MnP-type palladium monogermanide [Pnma] by revTPSS → ρ 9.43 g cm⁻³, D(EF) 0.26 per eV per atom
Li5Mn2Fe3O10 [P-1] by r²SCAN+U → ρ 4.27 g cm⁻³, energy relative to competing phases 40 meV atom⁻¹
BaZn2As2 [P-3m1] by r²SCAN → ρ 5.76 g cm⁻³, energy relative to competing phases 39 meV atom⁻¹, cohesive energy (E_coh) 2.94 eV atom⁻¹
Ti3Pd5 [P4/mmm] by r²SCAN → ρ 9.14 g cm⁻³, energy relative to competing phases -2 meV atom⁻¹, cohesive energy (E_coh) 4.95 eV atom⁻¹, D(EF) 0.57 per eV per atom
Zr3WN6 [Iba2] by r²SCAN → ρ 7.09 g cm⁻³, cohesive energy (E_coh) 6.77 eV atom⁻¹
RbCa2As5 [Cmc21] by r²SCAN+rVV10 → ρ 4.37 g cm⁻³, energy relative to competing phases 77 meV atom⁻¹, cohesive energy (E_coh) 3.34 eV atom⁻¹
Sc3Ni4Si4 [Immm] by r²SCAN → ρ 5.16 g cm⁻³, energy relative to competing phases -1 meV atom⁻¹, cohesive energy (E_coh) 5.34 eV atom⁻¹, D(EF) 0.42 per eV per atom
Ba2NiScPO3 [P4/nmm], NSP calculation by r²SCAN → ρ 5.51 g cm⁻³, cohesive energy (E_coh) 5.67 eV atom⁻¹, D(EF) 0.183 per eV per atom
Ta2Cu [I4/mcm] by PBEsol → ρ 15.11 g cm⁻³, energy relative to competing phases 32 meV atom⁻¹, D(EF) 0.66 per eV per atom
Ca2Pt7AlAs3 [I-4m2] by r²SCAN → ρ 12.10 g cm⁻³, cohesive energy (E_coh) 5.17 eV atom⁻¹, D(EF) 0.31 per eV per atom
Y3N2 [C2/m] by r²SCAN+rVV10 → ρ 5.40 g cm⁻³, energy relative to competing phases 51 meV atom⁻¹, cohesive energy (E_coh) 6.10 eV atom⁻¹, D(EF) 0.41 per eV per atom
LuNi2Si2 [I4/mmm] by r²SCAN → ρ 8.12 g cm⁻³, energy relative to competing phases -56 meV atom⁻¹, cohesive energy (E_coh) 5.44 eV atom⁻¹, D(EF) 0.59 per eV per atom